{"compound": "alpha-quartz silica", "system": "As atom occupying a Si lattice site adjacent to interstitial F, q = -1, S = 1/2, approximately C1 symmetry", "method": "PBEsol on HSE06 geometries", "remark": "this charge is never the stable one", "combined contribution of all arsenic atoms to the net spin magnetisation [electrons]": 0.39, "combined contribution of all fluorine atoms to the net spin magnetisation [electrons]": 0.09, "combined contribution of all oxygen atoms to the net spin magnetisation [electrons]": 0.49, "combined contribution of all silicon atoms to the net spin magnetisation [electrons]": 0.02}
{"compound": "zinc-blende GaAs", "space_group": "F-43m", "system": "vacancy of As next to a vacancy of Ga, charge +1, spin 1/2, about Cs symmetry", "method": "DD-PBE0 on HSE06 geometries", "remark": "sensitive to the k-mesh", "combined contribution of all arsenic atoms to the net spin magnetisation [electrons]": 0.85, "combined contribution of all gallium atoms to the net spin magnetisation [electrons]": 0.15}
{"compound": "4H-silicon carbide", "system": "As atom occupying a Si lattice site adjacent to a Si monovacancy, kk configuration on the Si sublattice in 4H, -2 charge state, total spin 1/2, near-C1 symmetry", "method": "PBEsol on HSE06 geometries", "combined contribution of all arsenic atoms to the net spin magnetisation [electrons]": 0.00, "combined contribution of all carbon atoms to the net spin magnetisation [electrons]": 0.93, "combined contribution of all silicon atoms to the net spin magnetisation [electrons]": 0.07}
{"compound": "β-silicon nitride", "space_group": "P63/m, hexagonal", "system": "As atom occupying a N lattice site, charge state -1, total spin 1/2, N site with CN = 3 (avg. N–Si 1.74 Å), point group ≈ C1", "method": "DD-PBE0 on HSE06 geometries", "remark": "this charge is never the stable one", "combined contribution of all arsenic atoms to the net spin magnetisation [electrons]": 0.01, "combined contribution of all nitrogen atoms to the net spin magnetisation [electrons]": 0.36, "combined contribution of all silicon atoms to the net spin magnetisation [electrons]": 0.63}